Calculated properties

Compound & Symmetry & Functional & Shear modulus (Hill average) [GPa] & Young's modulus (Hill average) [GPa] & Elastic constant C11 [GPa] & Elastic constant C12 [GPa] & Elastic constant C13 [GPa] & Elastic constant C33 [GPa] \\
\hline
As3 Ga2 In4 Sb3 & No. 115 & PET-MAD-S 1.6 (machine-learned potential) & 26.38 & 67.42 & 88.89 & 22.35 & 38.99 & 77.01 \\